[RPBE+D3] In3AsSbP in Cmc2_1 (remark: doubtful: it includes the strain energy of another functional's geometry): mixing enthalpy with respect to Cmc21 In3AsSb2 and Cmc21 In3AsP2 = 26.27 meV per atom